First-principles data

| crystal | case | functional | remark | result |
|---|---|---|---|---|
| hydrogenated amorphous silicon, with 10% H (modelled as H12Si108) | reaction Si-H + HF → Si-F + H2 of one molecule with one Si-H bond, at one 1.5 Å bond picked as typical, with the attacked Si bonded to H at 1.50, Si at 2.35, Si at 2.36 and Si at 2.36 Å, and the leaving H to 1 Si | PBE0-D3(BJ) on r²SCAN+rVV10 geometries | a learned potential made the glass | calculated Γ-point band gap of the cell before the molecule is introduced 2.44 eV; calculated band gap E_g of the simulation cell (Γ point, pre-reactive complex) 2.46 eV; calculated zone-center band gap of the transition-state supercell 2.44 eV; calculated E_g (supercell, Γ, product state) 2.43 eV |
| Si40O40N18C10H14 model of amorphous SiOCN with 11 at.% hydrogen | reaction Si-N + HF → Si-F + H-N of one molecule with one Si-N bond, one representative bond, length 1.72 Å, reacting Si center with 2 O and 2 N neighbors, departing N with 3 Si at 118° and 118° relative to the bond | PBE0-D3(BJ) on r²SCAN+rVV10 geometries | the glass is a bond-switching model | calculated Γ-point band gap of the cell before the molecule is introduced 6.04 eV; calculated band gap E_g of the simulation cell (Γ point, pre-reactive complex) 6.03 eV |
| Al2SiO5 glass | reaction Si-O + NH3 → Si-NH2 + H-O of one molecule with one Si-O bond, attack on the Si of one SiO4 unit, at a 1.6 Å bond selected for a low-lying product, leaving O shared by 1 Si and 1 Al at an angle of 156° | PBE0-D3(BJ) on r²SCAN+rVV10 geometries | a learned potential made the glass | calculated Γ-point band gap of the cell before the molecule is introduced 6.47 eV; calculated band gap E_g of the simulation cell (Γ point, pre-reactive complex) 6.64 eV; calculated E_g (supercell, Γ, product state) 6.27 eV |
| phosphosilicate glass (PSG) with P:Si = 1:8 (Si32P4O74 model) | reaction P-O + HCl → P-Cl + H-O of one molecule with one P-O bond, for one 1.6 Å P–O bond chosen for its low-energy transition state, attacked P coordinated by 4 O, leaving O by 2 P, P–O–P angle 133° | PBE0-D3(BJ) on r²SCAN+rVV10 geometries | the glass is a bond-switching model; the highest of 2 saddles; a higher saddle may lie on the way | calculated zone-center band gap of the transition-state supercell 7.00 eV |
| OH-containing amorphous SiO2 (OH/Si molar ratio 1/6, cell composition Si36O75H6) | reaction Si-OH + HF → Si-F + H2O of one molecule with one Si-OH bond, one 1.62 Å bond chosen for a low-energy saddle point, first coordination shell 4 O around the attacked Si and 1 H + 1 Si around the leaving O, whose bond angle is 122° | PBE0-D3(BJ) on r²SCAN+rVV10 geometries | the glass is a bond-switching model | calculated Γ-point band gap of the cell before the molecule is introduced 8.28 eV; calculated band gap E_g of the simulation cell (Γ point, pre-reactive complex) 8.27 eV; calculated E_g (supercell, Γ, product state) 8.30 eV |
| AlN glass | reaction Al-N + H2O → Al-OH + H-N of one molecule with one Al-N bond, site: one bond selected for low TS energy, length: 1.86 Å, attacked Al neighbours: 4 N, leaving N neighbours: 4 Al, angles to the bond at N: 86°, 107°, 162° | PBE0-D3(BJ) on r²SCAN+rVV10 geometries | a learned potential made the glass | calculated Γ-point band gap of the cell before the molecule is introduced 4.21 eV |
| methyl-terminated OSG (SiCOH) with Me/Si ≈ 0.67 (Si27C18O45H54 cell) | reaction Si-CH3 + H2O → Si-OH + CH4 of one molecule with one Si-CH3 bond, one typical bond, r = 1.83 Å, θ(Si–C–X) = 108°/111°/113°, nearest neighbors of attacked Si: 3 O and 1 C, of leaving C: 3 H and 1 Si | PBE0-D3(BJ) on r²SCAN+rVV10 geometries | the glass is a bond-switching model | calculated Γ-point band gap of the cell before the molecule is introduced 7.97 eV; calculated band gap E_g of the simulation cell (Γ point, pre-reactive complex) 7.81 eV; calculated zone-center band gap of the transition-state supercell 7.55 eV; calculated E_g (supercell, Γ, product state) 7.95 eV |
| borosilicate glass (Si30B8O72 model, Si:B = 15:4) | reaction B-O + HF → B-F + H-O of one molecule with one B-O bond, for one 1.38 Å B–O bond selected for low product energy, attacked B coordinated by 3 O, leaving O by 2 B, B–O–B angle 130° | PBE0-D3(BJ) on r²SCAN+rVV10 geometries | the glass is a bond-switching model | calculated Γ-point band gap of the cell before the molecule is introduced 8.28 eV; calculated band gap E_g of the simulation cell (Γ point, pre-reactive complex) 8.26 eV; calculated zone-center band gap of the transition-state supercell 8.40 eV; calculated E_g (supercell, Γ, product state) 8.39 eV |
| amorphous hydrogenated silicon carbonitride (a-SiCN:H) containing 39 at.% hydrogen (Si36N22C28H54 model) | reaction Si-N + H2O → Si-OH + H-N of one molecule with one Si-N bond, representative scissile bond of 1.72 Å, attacked Si center 4-fold coordinated by N, departing N 3-fold by Si, angled 120° and 127° from that bond | r²SCAN+rVV10 | the glass is a bond-switching model | calculated Γ-point band gap of the cell before the molecule is introduced 3.94 eV; calculated band gap E_g of the simulation cell (Γ point, pre-reactive complex) 3.99 eV |
| amorphous organosilicate dielectric (SiCOH) with a CH2 bridge fraction of 0.25 (model composition Si32C16O48H32) | reaction Si-O + HCl → Si-Cl + H-O of one molecule with one Si-O bond, representative scissile bond of 1.62 Å, attacked Si center 4-fold coordinated by O, departing O 2-fold by Si with a bond angle of 144° | r²SCAN+rVV10 | the glass is a bond-switching model; the attacked bond doesn't fully break | calculated zone-center band gap of the transition-state supercell 5.22 eV; calculated E_g (supercell, Γ, product state) 5.34 eV |
| MgSiO3 glass | reaction Si-O + NH3 → Si-NH2 + H-O of one molecule with one Si-O bond, attack on Si with 4 O ligands, at one bond of length 1.65 Å selected for a low TS, leaving O attached to 1 Si and 2 Mg at 93° and 113° relative to the bond | PBE0-D3(BJ) on r²SCAN+rVV10 geometries | a learned potential made the glass | calculated Γ-point band gap of the cell before the molecule is introduced 6.43 eV; calculated band gap E_g of the simulation cell (Γ point, pre-reactive complex) 6.68 eV; calculated E_g (supercell, Γ, product state) 6.41 eV |
| amorphous SiBCN with 8% H (modelled as Si28B24N54C8H10) | reaction Si-C + H2 → Si-H + H-C of one molecule with one Si-C bond, at one 1.82 Å bond picked for a low transition state, with the attacked Si bonded to 3 N and 1 C, and the leaving C to 1 B and 2 Si at angles of 106° and 133° to the bond | PBE0-D3(BJ) on r²SCAN+rVV10 geometries | the glass is a bond-switching model; this glass's gap and easiest reactions may be those of defects; the attacked bond doesn't fully break | calculated zone-center band gap of the transition-state supercell 3.71 eV; calculated E_g (supercell, Γ, product state) 4.23 eV |
| amorphous Na2Si2O5 | reaction Na-O + H2O → Na-OH + H-O of one molecule with one Na-O bond, at one 2.33 Å bond picked as typical, with the attacked Na bonded to 5 O, and the leaving O to 1 Si and 3 Na at angles of 94°, 101° and 113° to the bond | r²SCAN+rVV10 | a learned potential made the glass | calculated Γ-point band gap of the cell before the molecule is introduced 4.05 eV; calculated band gap E_g of the simulation cell (Γ point, pre-reactive complex) 4.13 eV |
| B/P co-doped amorphous silica (3 B and 2 P per 14 Si, Si28B6P4O75 supercell) | reaction P-O + H2 → P-H + H-O of one molecule with one P-O bond, at one 1.58 Å bond chosen for a low-energy saddle point, where the P under attack has 4 O neighbours and the leaving O has 1 P and 1 Si, its other bond lying at 122° to this one | PBE0-D3(BJ) on r²SCAN+rVV10 geometries | the glass is a bond-switching model; the highest of 3 saddles; the H passes by way of another atom; a higher saddle may lie on the way | calculated zone-center band gap of the transition-state supercell 7.54 eV |
| Al2O3 glass | reaction Al-O + HCl → Al-Cl + H-O of one molecule with one Al-O bond, one scissile bond of 1.77 Å selected for a low-lying transition state, with 4 O around the target Al and 3 Al around the leaving O, whose other bonds are at 91° and 138° to it | PBE0-D3(BJ) on r²SCAN+rVV10 geometries | a learned potential made the glass; the molecule falls apart with next to no barrier; the attacked bond doesn't fully break | calculated E_g (supercell, Γ, product state) 6.34 eV |
| Zr2Al2O7 glass | reaction Zr-O + H2O → Zr-OH + H-O of one molecule with one Zr-O bond, for cleavage of one typical Zr–O bond of length 2.38 Å, Zr center bound to 7 O, departing O bound to 1 Al and 3 Zr, angles at O of 87°, 90° and 129° to the bond | r²SCAN+rVV10 | a learned potential made the glass; the molecule splits at another bond first; the attacked bond doesn't fully break | calculated E_g (supercell, Γ, product state) 4.02 eV |
| Si30C10O55H30 model of organosilicate glass (SiCOH) with a methyl-to-silicon ratio of 1:3 | reaction Si-CH3 + HCl → Si-Cl + CH4 of one molecule with one Si-CH3 bond, one typical bond, r = 1.83 Å, θ(Si–C–X) = 110°/110°/112°, nearest neighbors of attacked Si: 3 O and 1 C, of leaving C: 3 H and 1 Si | PBE0-D3(BJ) on r²SCAN+rVV10 geometries | the glass is a bond-switching model | calculated Γ-point band gap of the cell before the molecule is introduced 8.00 eV; calculated band gap E_g of the simulation cell (Γ point, pre-reactive complex) 7.85 eV; calculated zone-center band gap of the transition-state supercell 6.54 eV; calculated E_g (supercell, Γ, product state) 8.06 eV |
| hydrogenated amorphous silicon carbide (SiC:H) with 42% H (modelled as Si40C44H60) | reaction Si-H + H2O → Si-OH + H2 of one molecule with one Si-H bond, at one 1.48 Å bond picked as typical, with the attacked Si bonded to H at 1.48, C at 1.85, C at 1.87 and C at 1.89 Å, and the leaving H to 1 Si | PBE0-D3(BJ) on r²SCAN+rVV10 geometries | the glass is a bond-switching model | calculated Γ-point band gap of the cell before the molecule is introduced 4.57 eV; calculated band gap E_g of the simulation cell (Γ point, pre-reactive complex) 4.56 eV; calculated zone-center band gap of the transition-state supercell 4.60 eV; calculated E_g (supercell, Γ, product state) 4.60 eV |
| Y2O3 glass | reaction Y-O + H2O → Y-OH + H-O of one molecule with one Y-O bond, site: one bond selected for low TS energy, length: 3.91 Å, attacked Y neighbours: 5 O, leaving O neighbours: 3 Y, angles to the bond at O: 81°, 89°, 136° | PBE0-D3(BJ) on r²SCAN+rVV10 geometries | a learned potential made the glass; the molecule falls apart with no barrier; the attacked bond doesn't fully break | calculated E_g (supercell, Γ, product state) 5.99 eV |
| amorphous GeO2 | reaction Ge-O + H2 → Ge-H + H-O of one molecule with one Ge-O bond, at one 1.77 Å bond picked for a low transition state, with the attacked Ge bonded to 4 O, and the leaving O to 2 Ge at an angle of 116° to the bond | PBE0-D3(BJ) on r²SCAN+rVV10 geometries | a learned potential made the glass | calculated Γ-point band gap of the cell before the molecule is introduced 5.89 eV; calculated band gap E_g of the simulation cell (Γ point, pre-reactive complex) 5.92 eV |
| Y2Si2O7 glass | reaction Y-O + HF → Y-F + H-O of one molecule with one Y-O bond, a single bond of length 2.41 Å selected for low TS energy, target Y bound to 8 O, departing O bound to 1 Si plus 3 Y at 96°, 101° and 151° from the bond | r²SCAN+rVV10 | a learned potential made the glass | calculated Γ-point band gap of the cell before the molecule is introduced 4.72 eV |
| amorphous HfO2 | reaction Hf-O + NH3 → Hf-NH2 + H-O of one molecule with one Hf-O bond, at one 2.2 Å bond picked as typical, with the attacked Hf bonded to 6 O, and the leaving O to 4 Hf at angles of 99°, 102° and 105° to the bond | PBE0-D3(BJ) on r²SCAN+rVV10 geometries | a learned potential made the glass | calculated Γ-point band gap of the cell before the molecule is introduced 6.44 eV; calculated band gap E_g of the simulation cell (Γ point, pre-reactive complex) 6.44 eV |
| SiOₓ (amorphous, x = 1.5, cell formula Si44O66) | reaction Si-Si + H2O → Si-OH + H-Si of one molecule with one Si-Si bond, at one representative 2.33 Å bond, attacked Si coordinated to 3 O and 1 Si, leaving Si coordinated to 1 O and 3 Si at 104°, 108° and 114° to that bond | PBE0-D3(BJ) on r²SCAN+rVV10 geometries | the glass is a bond-switching model; the highest of 2 saddles | calculated zone-center band gap of the transition-state supercell 4.54 eV |
| amorphous hydrogenated silicon carbonitride (a-SiCN:H) containing 21 at.% hydrogen (Si46N32C26H28 model) | reaction Si-H + HF → Si-F + H2 of one molecule with one Si-H bond, single site chosen for low product energy, bond length: 1.48 Å, attacked Si coordination: 1 H + 3 N, leaving H coordination: 1 Si | PBE0-D3(BJ) on r²SCAN+rVV10 geometries | the glass is a bond-switching model; this glass's gap and easiest reactions may be those of defects | calculated Γ-point band gap of the cell before the molecule is introduced 4.64 eV; calculated band gap E_g of the simulation cell (Γ point, pre-reactive complex) 4.63 eV; calculated zone-center band gap of the transition-state supercell 4.62 eV; calculated E_g (supercell, Γ, product state) 4.63 eV |
| Si3N4 glass | reaction Si-N + H2 → Si-H + H-N of one molecule with one Si-N bond, one scissile bond of 1.79 Å selected for a low-lying transition state, with 4 N around the target Si and 3 Si around the leaving N, whose other bonds are at 108° and 123° to it | PBE0-D3(BJ) on r²SCAN+rVV10 geometries | a learned potential made the glass | calculated Γ-point band gap of the cell before the molecule is introduced 5.17 eV; calculated band gap E_g of the simulation cell (Γ point, pre-reactive complex) 5.24 eV; calculated zone-center band gap of the transition-state supercell 5.36 eV; calculated E_g (supercell, Γ, product state) 5.44 eV |
| OSG (SiCOH) with one methyl group per Si atom (modeled as Si22C22O33H66) | reaction Si-CH3 + HF → Si-F + CH4 of one molecule with one Si-CH3 bond, one typical bond, r = 1.84 Å, θ(Si–C–X) = 109°/111°/113°, nearest neighbors of attacked Si: 3 O and 1 C, of leaving C: 3 H and 1 Si | PBE0-D3(BJ) on r²SCAN+rVV10 geometries | the glass is a bond-switching model | calculated Γ-point band gap of the cell before the molecule is introduced 7.66 eV; calculated band gap E_g of the simulation cell (Γ point, pre-reactive complex) 7.64 eV; calculated zone-center band gap of the transition-state supercell 7.66 eV; calculated E_g (supercell, Γ, product state) 7.68 eV |
| non-crystalline silicon oxycarbide containing 9 atom % C but no H (simulation cell Si42C10O64) | reaction Si-O + NH3 → Si-NH2 + H-O of one molecule with one Si-O bond, representative scissile bond of 1.61 Å, attacked Si center 4-fold coordinated by O, departing O 2-fold by Si with a bond angle of 122° | PBE0-D3(BJ) on r²SCAN+rVV10 geometries | the glass is a bond-switching model | calculated Γ-point band gap of the cell before the molecule is introduced 6.71 eV; calculated band gap E_g of the simulation cell (Γ point, pre-reactive complex) 6.66 eV; calculated zone-center band gap of the transition-state supercell 6.14 eV; calculated E_g (supercell, Γ, product state) 6.41 eV |
| amorphous Si36F8O68 representing fluorosilicate glass (SiOF) with 7 at.% F | reaction Si-O + HCl → Si-Cl + H-O of one molecule with one Si-O bond, for one 1.62 Å Si–O bond chosen for its low-energy transition state, attacked Si coordinated by 4 O, leaving O by 2 Si, Si–O–Si angle 131° | PBE0-D3(BJ) on r²SCAN+rVV10 geometries | the glass is a bond-switching model | calculated Γ-point band gap of the cell before the molecule is introduced 8.45 eV; calculated band gap E_g of the simulation cell (Γ point, pre-reactive complex) 7.86 eV; calculated E_g (supercell, Γ, product state) 8.00 eV |
| La2Si2O7 glass | reaction Si-O + H2O → Si-OH + H-O of one molecule with one Si-O bond, attack on Si with 4 O ligands, at one bond of length 1.59 Å selected for a low TS, leaving O attached to 1 Si and 2 La at 105° and 141° relative to the bond | r²SCAN+rVV10 | a learned potential made the glass; the attacked bond doesn't fully break | calculated E_g (supercell, Γ, product state) 4.91 eV |
| TiO2 glass | reaction Ti-O + H2O → Ti-OH + H-O of one molecule with one Ti-O bond, representative scissile bond of 2.02 Å, attacked Ti center 6-fold coordinated by O, departing O 3-fold by Ti, angled 101° and 138° from that bond | r²SCAN+rVV10 | a learned potential made the glass; the attacked bond doesn't fully break; a higher saddle may lie on the way | calculated zone-center band gap of the transition-state supercell 2.92 eV |
| Hf2Si2O5N2 glass | reaction Si-O + H2O → Si-OH + H-O of one molecule with one Si-O bond, for a typical Si–O bond of 1.7 Å, with 3 O and 1 N neighbors on the attacked Si and 2 Si and 1 Hf on the leaving O, whose other bonds make angles of 121° and 127° with this bond | PBE0-D3(BJ) on r²SCAN+rVV10 geometries | a learned potential made the glass | calculated Γ-point band gap of the cell before the molecule is introduced 4.96 eV; calculated band gap E_g of the simulation cell (Γ point, pre-reactive complex) 5.01 eV; calculated zone-center band gap of the transition-state supercell 4.97 eV; calculated E_g (supercell, Γ, product state) 4.92 eV |
| CaMgSi2O6 glass | reaction Ca-O + H2O → Ca-OH + H-O of one molecule with one Ca-O bond, at one 2.24 Å bond picked for a low transition state, with the attacked Ca bonded to 5 O, and the leaving O to 1 Si, 1 Mg and 1 Ca at angles of 99° and 107° to the bond | PBE0-D3(BJ) on r²SCAN+rVV10 geometries | a learned potential made the glass | calculated Γ-point band gap of the cell before the molecule is introduced 6.59 eV; calculated band gap E_g of the simulation cell (Γ point, pre-reactive complex) 6.67 eV |